Calculated properties

* RaS2 (C2/c), +1.6% biaxial strain in the (001) plane: DFT (PBEsol) (remark: without LO-TO splitting) top zone-centre optical mode 459 cm-1
* V2NbFe (Fm-3m): DFT (PBEsol) average DOS within approximately ±0.2 eV of the Fermi level 0.663 states/eV per atom, Fermi velocity averaged over the Fermi surface 4.068 10⁵ m/s, isotropic shear modulus μ (Hill approximation) 92.19 GPa, modulus of elasticity (Hill average) 242.4 GPa, C11 396.6 GPa, C12 128.3 GPa
* IrAl (P4/mmm): OFR2 calculated Eg 0.00 eV
* PtAl4 (R-3m): BEEF-vdW ρ × λ parallel to the c axis 8.680 10⁻¹⁶ Ω m²